Computed values

Task: estimate the r²SCAN+rVV10 result for Ir(acac)3 adsorbed on bare Ir(111) (coverage 0.63 per nm², intact).
Answer: shortest bond from adsorbate O to surface Ir 2.03 Å, shortest bond from adsorbate C to surface Ir 2.16 Å, largest change in C-O bond length on adsorption 0.166 Å, largest change in C-C bond length on adsorption 0.103 Å and largest change in Ir-O bond length on adsorption 0.075 Å